Computed values

Q: What does PET-MAD-S 1.6 (machine-learned potential) give for InGa2P3 in Imm2 (-2% biaxial strain in the (001) plane)?
A: The V/N is 21 Å^3/atom.

Task: estimate the MACE-MPA-0 (machine-learned potential) result for monoclinic Ga5AlN4P2 in Cm (+2% biaxial strain in the (001) plane).
Answer: V/N 15 Å^3/atom